Simulation summary

Co5 Pd1 Pt2 (No. 160), using the Co5PdNi2 cell parameters
functional: r2SCAN
magnetic moment: 1.2 Bohr magnetons per atom

Br2 H1 Tl1 (No. 140)
functional: SG4
formation energy: -0.6 eV per atom

Hf1 Ta2 W8 (No. 12), uniaxially strained by -0.75% along [001]
functional: PBEsol
density of states within about 0.4 eV of the Fermi energy: 0.512 states/eV per atom
strain energy per atom: 0.770 meV per atom
uniaxial normal stress (compression negative): -2.080 GPa

Ca2 Ge1 S4 (No. 11), using the Sr2GeS4 cell parameters
functional: HSE06
calculated minimum direct band gap: 3.316 eV

Br1 Cl3 O2 Os2 (No. 5)
functional: rev-vdW-DF2
formation energy: -0.8 eV per atom

O8 S2 Sn1 (No. 12)
functional: r2SCAN+rVV10
shortest center-to-vertex distance in the O coordination polyhedron: 1.414 Å
first-shell O bond distance (max.): 1.527 Å

FeRh2Ge (I4/mmm), spins up-up-down
functional: PBEsol+SOC
magnetic moment: 0.3 Bohr magnetons per atom
experiment: FeRh2Ge (L21 type, tetragonally distorted, I4/mmm): saturation moment per atom = 0.547 μB (77 K, in 3 kOe field, may be unsaturated)

MgRuNi2C (P4/mmm)
functional: MACE-MPA-0 (machine-learned potential)
remark: without LO-TO splitting
highest-frequency Γ mode without LO–TO splitting: 454 1/cm